With HISS+SOC, we obtain for Rb2Au2HfS4 [C222] a mean electron effective mass of 0.32 m_e. Calculations on potassium metagallate (KGaO2) [I-42d] with mBEEF yield a formation energy of -2.1 eV/atom. With DFT-PBEsol, we obtain for LuMoO4Br [P-1] (+1.6% uniaxial strain along [001], other dimensions held) a lowest optical phonon at the zone centre (negative if imaginary) of 49.28 cm⁻¹. With DFT-PBEsol, we obtain for copper germanium selenide (Cu2GeSe3) [Cc] (remark: without LO-TO splitting) a highest zone-center phonon frequency of 267 cm-1. Calculations on TaWTi2C4 [Pmm2] with LAK yield a formation energy of -0.1 eV/atom. With DFT-r2SCAN, we obtain for Tl2PBi [I-42d] a formation energy of 0.2 eV/atom. With HISS, we obtain for WFe3 [Pm-3m] a calculated band gap of 0.0 eV. Calculations on Sc2MoAl2Ga [C2/m] (+5.4% shear strain between [010] and [100]) with PET-OMAD-S (machine-learned potential) yield a lowest optical phonon at the zone centre (negative if imaginary) of 103.2 cm⁻¹. With DFT-r2SCAN, we obtain for Rb2NaZnF6 [Fm-3m] a lowest optical phonon at the zone centre (negative if imaginary) of 93.45 cm⁻¹. With DFT-PBEsol, we obtain for LaTe2 [C2/m] (+0.75% uniaxial strain along [100]) (remark: doubtful) a mean electronic relative permittivity of 14.41 and a long-wavelength refractive index (mean over directions) of 3.797. With PET-OMat-S (machine-learned potential), we obtain for RuZn2Al6 [P-62m] a bulk modulus of 94 GPa. With DFT-HSE06, we obtain for Mn2CoNi9 [P-3m1] a calculated band gap of 0.0 eV.